DFT results

| compound | space group | system | theory | result |
|---|---|---|---|---|
| Sr3TiRuO7 | I4mm | (103) surface, ending in O over TiO and, on the other side, ending in O over Sr and RuO | r2SCAN meta-GGA | mean surface energy 1.46 J/m²; mean tensile surface stress averaged over directions 0.1 N/m |
| Ba3V1.5As0.5O8 | R-3m | chemically disordered alloy | r2SCAN meta-GGA | energy of formation -2.99 eV per atom |
| HgP2 | P4_32_12 | As_P, site 8b at 0.02 0.02 0.63, in the growth that favours it most | r2SCAN with HSE06 band edges | formation energy with Fermi level at valence band top (charge +2) 0.44 eV; formation energy with Fermi level at valence band top (charge 0) 0.16 eV |
| CaPtP | Pmc2_1 | - | r2SCAN meta-GGA | states at Fermi level with spin-orbit coupling 0.07 per eV per atom; cohesive energy with spin-orbit coupling 4.81 eV/atom |